Calculated properties

When trigonal Ti₂NbAl₃ (space group P-3m1, No. 164) is calculated with WC, the calculated energy gap is 0.00 eV.
We ran SCAN+rVV10 on K3Ta2BiO9 (space group P-3m1) and found that its formation energy per atom is -2.40 eV per atom.
We ran r2SCAN on Y4InGaN6 (space group P2/m) and found that its formation energy per atom is -1.27 eV per atom.
When orthorhombic Ba₂Sr₂SbBr₅ (space group Immm, No. 71) is calculated with HSE06 (remark: doubtful: it includes the strain energy of another functional's geometry), the energy of mixing ΔE_mix (reference states: Sr₄SbBr₅ and Ba₄SbBr₅, both in space group C2/m) is -14.23 meV/atom.
We ran PBEsol on orthorhombic Hf₃VN₄ (space group Pmmm, No. 47) (using the Hf₃TiN₄ cell parameters) and found that its net spin moment is 0.15 μ_B/atom.
We ran r2SCAN on MgGa2SeSTe2 (space group P1) (remark: without LO-TO splitting) and found that its highest-frequency Γ mode without LO–TO splitting is 324 1/cm.
We ran r2SCAN+SOC on rhombohedral Mg₂Be₃STe₄ (space group R3m, No. 160) and found that its formation energy per atom is -0.65 eV per atom.
We ran HSE06 on monoclinic CuPdAg₄ (space group C2/m, No. 12) and found that its calculated energy gap is 0.00 eV.
When tetragonal Mg₂Zn₃Te₅ (space group I-4m2, No. 119) (uniaxial [110] strain of +0.75%) is calculated with PBEsol (remark: without LO-TO splitting), the highest-frequency Γ mode without LO–TO splitting is 299 1/cm.
We ran PBEsol on orthorhombic Y₂ScInN₄ (space group Cmmm, No. 65) (+2.4% biaxial strain in (001), no Poisson relaxation) and found that its softest optical mode frequency at q = 0 (negative if unstable) is -25.74 1/cm.
When tetragonal TiTaS (space group P4/nmm, No. 129) is calculated with PBEsol+DMFT, the calculated energy gap is 0.00 eV.
When orthorhombic V₂Rh₃ (space group Immm, No. 71) is calculated with PBEsol, the bulk modulus B is 260 GPa.
We ran SevenNet-l3i5 (machine-learned potential) on orthorhombic RbBa₂TaO₅ (space group Immm, No. 71) and found that its formation energy per atom is -2.66 eV per atom.
We ran r2SCAN on monoclinic MnTa₂O₆ (space group C2/m, No. 12) and found that its ρ_calc is 7.478 g/cc, its nearest-neighbor distance averaged over all atoms is 1.891 Å, its cell length a is 9.883 Å, its cell length b is 3.774 Å, its c-axis length is 6.768 Å and its conventional unit cell angle β is 115.6 deg. Measurements on MnTa2O6 (columbite, Pbcn) find a density of 8.02 g/cm³ (X-ray density).
When Ca3La3Rh3Pd2Pt (space group C2) is calculated with PET-OMat-S (machine-learned potential), the polycrystalline transverse sound velocity is 1.814 km/s and the Debye temperature from elastic constants is 210.5 K.
When hexagonal LiIBr₂ (space group P6₃/mmc, No. 194) is calculated with HSE06, the electron effective mass is 0.37 m₀.